Within r2SCAN+rVV10, the etch step *HfF + HF(g) → *HfF-F + H (on 1 O), where F is shared with Hf (HF splitting its H-F bond; once the site has reacted with 1 HF) on m-HfO2(-111), clean surface (cell area 1.31 nm²) (remark: the saddle covers only a later part of the step) is found to have a Hf-F separation at the saddle point (bond formed in the reaction) of 2.70 Å, an interatomic F-H distance in the activated complex (bond cleaved by the reaction) of 1.91 Å and a lower bound on the imaginary-mode wavenumber of the transition state of 85 1/cm.